DFT results

According to GGA-PBEsol, rock salt Al0.75Sc0.25N with C on 2.08% of the anion sites and O on 2.08% of the anion sites (zero external stress, random alloy modelled by one Al36Sc12CN46O SQS) (remark: not checked against measurements) has a lattice parameter a of 4.176 angstrom.

According to LDA, cubic zinc-blende GaN with 33.3% of the cations substituted by Ca and 16.7% by Nb (zero external stress, random alloy modelled by one Ga24Ca16Nb8N48 SQS) (remark: not checked against measurements) has a lattice parameter a of 4.744 angstrom.